{"formula": "molybdenum disilicide", "sg": "I4/mmm, No. 139", "case": "native Si interstitial", "xc": "r²SCAN", "remark": "not checked against measurements; may not be converged with the cell's size", "effective formation energy at 300 °C and exact stoichiometry [eV]": 5.07}
{"formula": "Si adatom on Ni/Si-terminated δ-Ni2Si(011)", "case": "ideal bulk truncation, energetically most favorable termination", "xc": "RPBE", "remark": "not checked against measurements; may depend on the cell's size; this ideal face wouldn't be stable in equilibrium", "ΔEf^eff vs. stoichiometric bulk at 300 °C [eV]": 0.13}